Calculated properties

PBE+D3(BJ) predicts that trigonal Ag$_{2}$S$_{4}$WZr [P3m1] has a volume of 18 Å³ per atom.